Computed values

PBEsol on HSE06 geometries gives mercury substituting for magnesium in MgO (Fm3̄m, no. 225) (charge -1, spin 1/2, about Oh symmetry, nucleus: Hg with 6 O at 2.36 Å, part of the defect and with the most spin) (remark: the isotropic part lacks core polarization) an A_iso(¹⁹⁹Hg) of 20634 MHz and an anisotropic ¹⁹⁹Hg hyperfine constant b (A∥ = a + 2b) of 0.00 MHz.